At the r²SCAN level, the (112) surface of DyPtAl (Pnma) shows a workfunction of 3.9 eV.